DFT (PBEsol) predicts that Li8In [I4/mmm] has a formation energy of -0.12 eV/atom. DFT (PBEsol) gives ScMn2Ga5 [I4/mmm] (AFM stacking of FM (100) layers) a volume of 14.9 Å³/atom. hybrid DFT (HSE06) gives cinnabar-type HgTe (-1.2% uniaxial strain parallel to [0001]) a theoretical smallest direct gap of 1.399 eV, a median energy of the optical transitions of 3.670 eV, an energy relative to the unstrained cell of 0.404 meV/atom and a uniaxial stress, positive in tension of -0.319 GPa. In experiments on unstrained HgTe (zincblende, F-43m), the band gap is 0.0 eV (298 K, zero-gap, direct). DFT (r2SCAN) gives Na2MnSnO4 [P2/m] (spins alternating (100) planes) a largest spin moment on one atom of 4.512 μB and an energy relative to the ferromagnetic start of -4.52 meV per Mn atom.